{"formula": "Bi₂MgTe₄", "sg": "R-3m, #166", "case": "nanosheet, 2-layer-thick film", "xc": "HSE06+D3", "electron affinity [eV]": 3.92}
{"formula": "chalcopyrite SnMgSb₂", "case": "(110) surface plane, 4.6 Å thick film", "xc": "LDA", "electron affinity [eV]": 4.34}
{"formula": "GaInSTe", "sg": "P-3m1, #164", "case": "nanosheet, 3-layer-thick film", "xc": "HSE06+D3", "remark": "doubtful", "electron affinity [eV]": 4.78}
{"formula": "ScCsGeBr₆", "sg": "P312, #149", "case": "(11-20) surface plane, 10.5 Å thick film", "xc": "HSE06", "electron affinity [eV]": 2.93}